Simulation summary

Q: What does DFT-PBEsol give for GaCoRhMn(110) (space group F-43m, no. 216) (4.1 Å thick)?
A: The magnetization M is 1.2 Bohr magnetons per atom.

Task: estimate the WC result for Ni4MnGe6 (space group I-42m, no. 121).
Answer: magnetization M 0.4 Bohr magnetons per atom

Q: What does DFT (r2SCAN) give for CuNaF3 (space group Pnma, no. 62) (remark: doubtful: two programs disagree under PBEsol)?
A: The magnetization M is 0.2 Bohr magnetons per atom.

Q: What does DFT (r2SCAN) give for the (100) surface of GdScSi (space group I4/mmm) (4.2 Å film)?
A: The magnetization M is 2.7 Bohr magnetons per atom.

Q: What does DFT (LDA) give for a (11-20)-oriented film of ZnCu2PdY4 (~7 Å thick ({110} of the parent cubic lattice), outermost Cu replaced by Li)?
A: The magnetization M is 0.0 Bohr magnetons per atom.

Q: What does r²SCAN+rVV10 give for the (110) surface of Cs2NaFeCl6 double perovskite (space group Fm-3m) (14.5 Å film)?
A: The magnetization M is 0.5 Bohr magnetons per atom.

Task: estimate the DFT-PBEsol result for a (11-20)-oriented film of NiBaF6 (thickness of about 11 Å, with substitution of the outermost F by Cl).
Answer: magnetization M 0.1 Bohr magnetons per atom

Q: What does mBEEF give for Ni4Pt5 (space group C2/m, no. 12)?
A: The magnetization M is 0.6 Bohr magnetons per atom.

Q: What does HISS give for Ga6NiCo5(010) (space group Cmmm, no. 65) (18.1 Å thick)?
A: The magnetization M is 0.6 Bohr magnetons per atom.

Task: estimate the hybrid DFT (HSE06) result for Co(0001) (space group P6/mmm, no. 191) (8.0 Å thick) (remark: doubtful: the cells may be in different spin or electronic states, so their differences needn't come from the stated change).
Answer: magnetization M 1.9 Bohr magnetons per atom

Task: estimate the DFT-PBEsol result for the (11-20) surface of FeCo2Ni (space group R3m) (7.4 Å film).
Answer: magnetization M 1.7 Bohr magnetons per atom

Task: estimate the DFT (r2SCAN) result for Co2Cr(001) (space group Cmcm, no. 63) (3.9 Å thick) (remark: doubtful).
Answer: magnetization M 0.0 Bohr magnetons per atom